DFT results

Compound	Symmetry	System	Functional	Remark	Ionization potential [eV]
ordered In0.25Ga0.75Se0.75S0.25	Pm	two-dimensional structure, 1 monolayer	r2SCAN+D3(BJ)	doubtful	6.1